{"compound": "MgZnS2 (110)", "space_group": "No. 122", "system": "film thickness 7.8 Å", "method": "r2SCAN", "electron affinity [eV]": 3.03}
{"compound": "CrAlSe3", "space_group": "No. 36", "system": "isolated sheet, 1L", "method": "vdW-DF-cx", "electron affinity [eV]": 5.10}
{"compound": "Ba2SbSnP", "space_group": "P21/m", "system": "(010) surface, 4.6 Å film", "method": "HSEsol", "electron affinity [eV]": 3.17}
{"compound": "BiAs3", "space_group": "R-3m", "system": "(0001) surface, 3.7 Å film", "method": "r2SCAN", "electron affinity [eV]": 4.09}
{"compound": "Ca6S5 (010)", "space_group": "No. 12", "system": "film thickness 17.9 Å", "method": "HSE06", "electron affinity [eV]": 2.12}
{"compound": "corundum-type V2O3", "space_group": "R-3c", "system": "(11-20) surface, 7.2 Å film", "method": "HISS", "remark": "doubtful", "electron affinity [eV]": 4.21}
{"compound": "HfGeN2O (010)", "space_group": "No. 9", "system": "film thickness 6.2 Å", "method": "PBEsol", "remark": "doubtful: the cells may differ in a second way, such as a distortion that only some of them made, so their differences needn't come from the stated change", "electron affinity [eV]": 3.80}
{"compound": "Ga2SiSe (110)", "space_group": "No. 122", "system": "film thickness 8.0 Å", "method": "optPBE-vdW", "electron affinity [eV]": 4.21}